Calculated properties

Formula; Space group; Functional; Remark; Result
ZnHgPb4Te6; P3m1; optB88-vdW; -; calculated electronic band gap 0.49 eV
Sn2FeLiO6; R3; r2SCAN0; not the ground state; largest atomic spin magnetic moment 4.315 μB